formula & system & method & remark & harmonic wavenumber (intensity-weighted mean) [cm-1] \\
\hline
α-cristobalite SiO2(101) with 4.9 single silanols per nm² & band of the skeletal bend at CH bonded to two C and Hf (mixed with the skeletal bend at Hf bonded to 11 C and O; the highest in wavenumber of 3 such; 2 modes per cell) at the reacting site after the step O-H* + Hf(MeCp)2Me(OMe) → O-Hf(MeCp)2Me* + MeOH, 1.6 nm² cell & DFT (PBEsol) & such values missed their lab check in r2SCAN+rVV10; the product may have lower forms & 840 \\